DFT results

Q: What does RPBE//rev-vdW-DF2 give for adsorbed Ir(acac)(CO)₂ → adsorbed Ir(CO)₂ + adsorbed acac on Ir(211) pre-covered by CO at 7.7 nm⁻² (1.82 nm² cell, acac: acetylacetonate)?
A: The TS energy vs. gas-phase reactant is 2.13 eV and the change in transition-state energy from the clean surface, with both energies relative to the gas is 4.18 eV.